TiNi12Si3 (P4/mmm) by r2SCAN -> average QTAIM charge of Ti 1.45 e, average QTAIM charge of Ni -0.23 e, average QTAIM charge of Si 0.44 e
Na₆FeF₈ (Immm, No. 71) by r2SCAN+U -> average QTAIM charge of Na 0.90 e, average QTAIM charge of Fe 1.55 e, average QTAIM charge of F -0.87 e